gaseous LaCp3(SMe2) was studied in PBE0-D3(BJ), where its shortest La-C distance (centre to ligand) equals 2.811 Å, its longest La-C distance (centre to ligand) equals 2.856 Å, its La-S distance (centre to ligand) equals 3.067 Å, its intrinsic atomic orbital charge on the central La equals 1.01 e and its Bader charge on the central La equals 1.86 e.

An O atom (in a molecule with no bond to the surface; bonded to P) of intact adsorbed BuPO3H2 on amorphous SiO2 with 4.1 Si-CH3 groups/nm² (adsorption density 0.69 nm⁻²) was studied in r²SCAN+rVV10 (remark: one small patch, and a learned potential made the glass), where its bond length O-P equals 1.47 Å and its height above the adsorbate-free surface's top heavy atom equals -1.5 Å.

An O atom (bonded to 3 Ga; 2.83 Å from the defect) at an O vacancy holding one H (charge -1; as H on metal; the missing O was bonded to 1 In and 2 Ga; nearest metals Ga at 1.7 Å, In at 1.8 Å, Ga at 2.3 Å, Ga at 3.2 Å and Ga at 3.3 Å) in amorphous In-Ga-Zn oxide (In:Ga:Zn = 1:4:1) was studied in LAK on r²SCAN geometries (remark: such values missed their lab check; a learned potential made the glass; metals trap two of the electrons, and in HSE06 such forms are almost never as stable as charge +1), where its quadrupole coupling C_Q of ¹⁷O equals 4.75 MHz.

Within r²SCAN+rVV10 on rescaled rev-vdW-DF2 geometries, In in place of one Ru atom 3.0 Å below the Ru(10-10) surface (remark: the same calculation in rev-vdW-DF2 missed its lab check on pure metals) is found to have a substitution energy (In taken from gaseous InH3 minus 3/2 H2, Ru returned to solid Ru) of -0.93 eV and a segregation energy (from the like site 4.6 Å deep, negative if this site is favored) of 0.14 eV.